Simulation summary

Formula & Space group & System & Method & Remark & Result \\
\hline
C22H18O2 & P-1, triclinic & under an applied pressure of 2 GPa & rVV10 & - & change in volume -10.02 % \\
CCuNO & P63mc, hexagonal & - & LDA & doubtful & hole mass (harmonic mean over directions) 1.874 m_e \\
AlRu2Y3 & P4/mmm, tetragonal & - & WC & - & density of states within about 0.2 eV of the Fermi level 0.533 states/eV per atom \\
Cs2GeCl2At2 & I4/mmm & on the lattice of Cs2SnCl2At2 & GGA-PBEsol & - & hole mass (harmonic mean over directions) 0.774 m_e; shear modulus (Hill average) 4.74 GPa; Young's modulus (Hill average) 11.91 GPa; elastic constant C11 22.15 GPa; elastic constant C12 8.20 GPa \\
Ni3Pt9Al4 & Amm2 & - & SevenNet-l3i5 (machine-learned potential) & - & volume 14.3 Å³ per atom \\
Al2CuIr4Mn & P4/mmm, tetragonal & keeping the MnIr4CuGa2 lattice & GGA-PBEsol & - & density of states within about 0.4 eV of the Fermi level 0.619 states/eV per atom; largest spin moment on one atom 3.025 μB \\
O9V4 & Pnma, orthorhombic & uniaxially strained by +1% along [010] & HSE & - & magnetic moment 0.15 μB per atom \\
As3S4SbTe2 & Cm, monoclinic & keeping the SbGa3S4Te2 lattice & M08-HX & - & calculated band gap 3.15 eV \\
GaZn2Zr & P63/mmc, hexagonal & - & PET-MAD-S 1.6 (machine-learned potential) & - & volume 16.8 Å³ per atom \\
Co3CuNi3 & Cm, monoclinic & - & PBEsol+DMFT & - & largest lasting moment of a d shell in the paramagnet 1.077 μB; largest instantaneous moment of a d shell 1.682 μB; mass enhancement of the quasiparticles 2.578 \\
InAl2C & P63/mmc & - & HSE & - & density of states within about 0.2 eV of the Fermi level 0.116 states/eV per atom \\
Ir2NiPtSi4 & Amm2, orthorhombic & - & GGA-PBEsol & - & volume 13.1 Å³ per atom \\
Heusler AlPd2Ti & Fm-3m, cubic & - & PET-OMat-S (machine-learned potential) & - & formation energy -0.75 eV per atom \\
SnS2O8 & C2/m & at 3 GPa & LDA & - & electron effective mass 0.74 electron masses \\
CaFeP2Rh & F222, orthorhombic & F222 atomic arrangement & PET-OMat-S (machine-learned potential) & - & volume 15.4 Å³ per atom \\
Mo2Ru3W3 & Pm, monoclinic & under an applied pressure of 5 GPa & LDA & - & calculated band gap 0.00 eV \\